First-principles data

According to optB88-vdW//rev-vdW-DF2, the reaction Ru(acac)2(CO)2* → Ru(acac)2(CO)* + CO* on Ru(0001) precovered with 12.6 Si per nm² (1.59 nm² cell, acac: acetylacetonate) (remark: the same calculation in rev-vdW-DF2 missed its lab check on clean surfaces' barriers; the layer has a lower arrangement that the search missed; the search may have missed a lower arrangement of the layer; DFT didn't follow the whole path; it binds differently on the clean surface) has an ETS(covered) − ETS(clean), both relative to the gas phase of 2.56 eV.